We ran r²SCAN+D3(BJ) on BaAg₂SiSeS₃ in #8 and found that its volume per atom is 23.3 Å3/atom. We ran PBEsol on WPtAu in P4/nmm (remark: without LO-TO splitting) and found that its highest phonon wavenumber at q = 0 (without LO–TO splitting) is 218 cm^-1. When monoclinic gallium sesquioxide (+2.4% biaxial strain in (100), no Poisson relaxation) is calculated with PBEsol, the total (electronic + ionic) dielectric constant is 12.9. Measurements on unstrained Ga2O3 (C2/m) find a static permittivity of 10.2. We ran PET-OMAD-S (machine-learned potential) on LaRu in #221 and found that its VRH shear modulus G is 5.02 GPa, its modulus of elasticity (Hill average) is 14.82 GPa, its C11 is 110.5 GPa, its C12 is 94.42 GPa, its C44 is 3.63 GPa and its Poisson's ratio νH in the Hill approximation is 0.475.